DFT results

## bond scission HCOOH(a) → HCOO(a) + H(a) on Ru(101̄5) with an ethylbenzene adlayer of 1.8 molecules/nm², 1.69 nm² cell, PhEt: ethylbenzene
optB88-vdW//rev-vdW-DF2 results
remark: the same calculation in rev-vdW-DF2 missed its lab check on clean surfaces' barriers; an adsorbed state may be short-lived
activation energy (Ea) relative to the adsorbed reactant state: 0.58 eV

## unmodified tungsten (110), ordered monolayer of the carboxylic acid C7H5F9O2 (R-COOH → RCOO* + ½ H2, R = 1H,1H,2H,2H-perfluorohexyl)
BEEF-vdW on rev-vdW-DF2 geometries results
remark: not checked against measurements; a small difference, which magnifies errors; at one density or more, a carboxylate has bent over, and binds through its carbon too
differential reaction energy per molecule from 2.36 to 2.83 molecules/nm² (negative = favorable): -1.0 eV
differential reaction energy per molecule from 2.83 to 3.54 molecules/nm² (negative = favorable): -2.4 eV

## gas-phase reaction MoCp2 + SiH3NHSiH3 → MoH(N(SiH3)2)Cp2, second reactant: a molecular model of an imide bridge; surface modeled: silicon nitride
PW6B95-D3(BJ)//ωB97X-D3(BJ) results
remark: not checked against measurements
ΔH of reaction at 298 K: -114.3 kJ/mol

## alpha-Al2O3 (R-3c), interstitial Co, charge +1, 2 unpaired electrons
HSE06 results
Co–O distance to the 6 nearest O neighbors: 2.04 Å
stretching force constant between cobalt and each of its 6 nearest oxygen atoms: 7.7 eV/Å²
Co–Al distance to the 2 nearest Al neighbors: 2.18 Å
stretching force constant between cobalt and each of its 2 nearest aluminum atoms: 9.5 eV/Å²

## amorphous phase of In-Ga-Zn-O with 3:2:1 cation stoichiometry, O atom (neighbours Ga at 1.85 Å (which has 3 O), In at 2.04 Å (6 O), In at 2.28 Å (6 O); 3.04 Å from the defect) at an O vacancy holding one H (charge 0; as H on metal; the missing O was bonded to 2 In, 1 Ga and 1 Zn; nearest metals Zn at 1.9 Å, Ga at 2.0 Å, In at 2.5 Å, In at 3.0 Å and In at 3.6 Å)
HSE06 on r²SCAN geometries results
remark: a learned potential made the glass; it may ionize in a larger cell; this form is never the stable one in HSE06
s-projected atomic spin population (PAW sphere): 0.008 electrons
spin-up minus spin-down p occupancy of the atom's PAW sphere: 0.034 electrons

## aqueous SiF₃-OSi(NH₂)₃ + H₃PO₄ reaction (Si–O cleavage, silicon oxynitride cluster model), 3 further explicit waters, etchant at 1 mol/L, associative path
B3LYP-D4/C-PCM results
remark: this method missed its lab check
increase in Gibbs energy at 25 °C across the pair of points setting the barrier in ωB97M-V: 20.7 kJ/mol

## ligand-dissociation step Ir(cyclo[CCHCHCHCH])(CH₂CHCHCH₂)* ⟶ Ir(CH₂CHCHCH₂)* + cyclo[CCHCHCHCH]* at the Ir(211) surface
harmonic transition-state theory on optB88-vdW//rev-vdW-DF2 results
remark: the same calculation in rev-vdW-DF2 missed its lab check on barriers; an adsorbate's ring lies on the surface, and has nearly left its metal
log10(k1/s⁻¹), forward step, T = 200 °C: -0.2
log10(k1/s⁻¹), forward step, T = 300 °C: 2.3
log10(k1/s⁻¹), forward step, T = 400 °C: 4.0

## 2H-MoTe₂ (P6₃/mmc), N at an interstitial site (Nᵢ)
r²SCAN+rVV10 with HSE06 band edges results
remark: a lower state may be missing
no-phonon line energy for electron trapping by the defect in charge state +1: 0.70 eV
relaxation energy for electron capture in charge state +1: 0.07 eV
spectral width of the emission at T = 300 K (e⁻ capture, initial q = +1): 0.14 eV

## SrTiO₃ with an amorphous structure, reaction Ti-O + HF → Ti-F + H-O of one molecule with one Ti-O bond, at one 1.78 Å bond picked as typical, with the attacked Ti bonded to 4 O, and the leaving O to 1 Ti and 3 Sr at angles of 99°, 108° and 133° to the bond
PBE0-D3(BJ) on r²SCAN+rVV10 geometries results
remark: the same calculation in r2SCAN+rVV10 missed its lab check on reaction energies; a learned potential made the glass; other bonds change too; the search is unsure in glasses with a metal; the molecule splits at another bond first; the attacked bond doesn't fully break
energy of reaction from the separated gas molecule and glass, negative when energetically favored: -1.30 eV

## adsorbed [Rh(acac)(CO)] on the (100) surface of rhodium, acac: acetylacetonate
RPBE//rev-vdW-DF2 results
remark: the same calculation in rev-vdW-DF2 missed its lab check
formation energy relative to Rh(s), CH₄(g), H₂O(g) and H₂(g): 7.82 eV

## rock salt AlN with Li on 2.08% of the cation sites and Hf on 4.17% of the cation sites, stress-free, one quasi-random Al45Hf2LiN48 cell
HSE06 on r²SCAN+rVV10 geometries results
remark: the same calculation in r2SCAN+rVV10 missed its lab check
energy relative to the wurtzite phase: 254.1 meV per formula unit

## rutile TiO₂ (P4₂/mnm), Os on the Ti site (Os_Ti), charge +2, spin 1, about C2h symmetry, nucleus: Ti with 6 O at 1.90 to 2.10 Å, 3.65 Å from the atom with the most spin, mean of 2 alike
DD-PBE0 on HSE06 geometries results
spin-up minus spin-down electron count in the atom's Voronoi cell: 0.012 electrons

## V_O carrying 2 extra H atoms near the amorphous Al₂O₃/single-layer MoS₂ interface, 1.5 Å into the amorphous Al2O3 from interface 1
r²SCAN+rVV10 results
remark: one site in one model; shallow levels aren't counted; the passivant doesn't stay bonded at the defect; includes a wider rearrangement of the stack
most stable charge state for EF at the valence band maximum of monolayer MoS₂: 4 e
stable defect charge at EC − EF = 0 in 1L MoS₂: 2 e

## mono-H-terminated Ge(110), one H per top-layer Ge, etch step (*Ge)(*GeH)2Ge• + HCl(g) → (*Ge)(*GeH)2GeCl + H(g) (the dangling bond taking Cl from HCl), 1.36 nm² cell
rev-vdW-DF2//r²SCAN+rVV10 results
remark: not checked against measurements
adsorption energy of the reactant in the initial state, negative when bound: -0.22 eV
overall reaction energy, separated reactants to separated products: 0.94 eV

## single-layer α-In₂Se₃-structured In₂S₂Se with atomic planes S/In/S/In/Se from the bottom up, the polar form is the one with its fourfold metal below, uniform polarization reversal at fixed lattice, starting with the fourfold metal below and sixfold above, s is the path length over all atoms
r²SCAN+rVV10 results
remark: not checked against measurements
electrostatic potential jump across the slab at s = 2.72 Å, top minus bottom vacuum: 0.46 V
electrostatic potential jump across the slab at s = 3.11 Å, top minus bottom vacuum: 0.89 V
electrostatic potential jump across the slab at s = 3.5 Å, top minus bottom vacuum: 1.22 V
electrostatic potential jump across the slab at s = 3.76 Å, top minus bottom vacuum: 1.40 V
electrostatic potential jump across the slab at s = 4.14 Å, top minus bottom vacuum: 1.59 V
electrostatic potential jump across the slab at s = 4.51 Å, top minus bottom vacuum: 1.69 V

## reactant adduct in the vapor-phase protolysis step Ti(CH₃O)Br₃ + CH₃OH → Ti(CH₃O)₂Br₂ + HBr, singlet
ωB97X-D3(BJ) results
ΔS with respect to the free reactants at 298 K and 1 bar: -163.0 J/(mol K)
Hirshfeld charge of the first reactant fragment: -0.20 e

## α-cristobalite SiO2(101) with 4.9 single silanols per nm², band of the antisymmetric deformation of CH3 bonded to C (2 modes per cell) at the reacting site after the step O-SiMe3* + ZnEt2 → O-ZnEt* + SiMe3Et (earlier: SiMe3(NMe2) binds at O-H and loses NMe2 as HNMe2), 1.6 nm² cell
rev-vdW-DF2 results
remark: not checked against measurements; the product may have lower forms
IR intensity per cell with the field normal to the surface: 2.4 km/mol

## amorphous In-Ga-O with In:Ga = 1:2, O atom (bonded to 2 Ga; 3.14 Å from the defect) at interstitial H (charge -1; as a hydroxyl; nearest metals Ga at 2.4 Å, In at 2.7 Å, Ga at 2.8 Å, Ga at 3.1 Å and Ga at 3.2 Å)
LAK on r²SCAN geometries results
remark: such values missed their lab check; a learned potential made the glass; metals trap two of the electrons, and in HSE06 such forms are almost never as stable as charge +1; includes a lasting rearrangement of the glass
C_Q (e²qQ/h) of ¹⁷O: -5.13 MHz

## AlN(0001) with three F for every four top Al atoms and adsorbed BCl₃, coverage 1.00 per nm², intact
r²SCAN+rVV10 results
remark: the slab has an unscreened polarization field; a bond of the surface opens
net Bader charge of the adsorbate: 0.06 e
vacuum level shift ΔE_vac due to adsorption: 0.73 eV

## 3C-SiC (F4̄3m), Mo on the Si site (Mo_Si), 3C polytype, charge +1, spin 1/2, about D2d symmetry
HSE06 results
net spin magnetization summed over all C sites: 0.08 electrons
net spin magnetization summed over all Mo sites: 0.79 electrons
net spin magnetization summed over all Si sites: 0.13 electrons

## (100)-oriented Si₀.₅Ge₀.₅ with a bare surface (tilted dimers, p(2×2) superstructure), surface Ge atom (bonded to 2 Si and Ge, and to S of the adsorbate; 0.5 Å below the adsorbate-free surface's top heavy atom) beside reacted SF6 (split into F3S (on Ge), F (on Ge) and 2 × F (on Si)), coverage 0.82 per nm²
PBEsol ΔSCF on r²SCAN+rVV10 geometries results
remark: its lab check passed, but had no case like this; one random arrangement of the alloy; a 3p hole stands in for the 3d one; other products may be lower
Ge 3d5/2 binding energy (referenced to the vacuum level of the adsorbate-free surface, calibrated to one measured line): 34.38 eV
ΔBE(Ge 3d5/2) vs. the substrate peak: 0.45 eV

## amorphous In-Ga-O with In:Ga = 2:1, In atom (with a share of the trapped electrons; neighbours O at 2.07, 2.12 and 2.22 Å; nearest metal In at 2.86 Å; 3.28 Å from the defect) at interstitial H (charge -1; as a hydroxyl; nearest metals In at 2.6 Å, In at 2.6 Å, In at 2.8 Å, In at 2.9 Å and In at 3.3 Å)
r²SCAN results
remark: such values missed their lab check, which had only other elements; a learned potential made the glass; metals trap two of the electrons, and in HSE06 such forms are almost never as stable as charge +1
¹¹⁵In C_Q: 230 MHz
electric-field-gradient (EFG) asymmetry η: 0.76

## HOCl + SiH(OH)₂(GeH₃) → HCl + SiH(OH)₂(OGeH₃) (in water), undissociated molecules at 1 mol/L in pure water, no explicit solvent
PBE0-D3(BJ)/SMD//B3LYP-D4 results
remark: checked against only a few measurements
ΔG at 25 °C: -370.1 kJ/mol

## amorphous phase of In-Ga-Zn-O with 1:1:2 cation stoichiometry, Ga atom (bonded to 4 O; 3.98 Å from the defect) at an O vacancy holding one H (charge +1; as H on metal; the missing O was bonded to 1 In and 2 Zn; nearest metals Zn at 1.9 Å, Zn at 1.9 Å, In at 2.8 Å, Ga at 3.2 Å and Ga at 3.4 Å)
r²SCAN results
remark: not checked against measurements; a learned potential made the glass; without the cell's charged background, about 0.2 eV higher per unit of positive charge; with the core hole its sign may differ
Ga 1s binding energy shift in the initial-state approximation, relative to the Ga mean in the pristine film: 0.45 eV
defect-induced initial-state shift in the Ga 1s binding energy of the same atom: 0.09 eV